Simulation summary

crystal  symmetry  case  functional  remark  common logarithm of the c-axis net-transport diffusivity (not the tracer value) of whole formula units in cm²/s at 100 °C  common logarithm of the c-axis net-transport diffusivity (not the tracer value) of whole formula units in cm²/s at 300 °C  common logarithm of the c-axis net-transport diffusivity (not the tracer value) of whole formula units in cm²/s at 400 °C
Pd2Si  P-62m, No. 189  off-stoichiometric, +0.2 at.% Si  RPBE + transition-state theory with r2SCAN vibrations  the same calculation in r2SCAN missed its lab check on diffusion in compounds; the vibrations may not be converged with the k-points; the crystal distorts easily, so it may depend on the cell; may be far off, as the crystal is nearly unstable; a lower path may exist  -20.3  -14.2  -12.5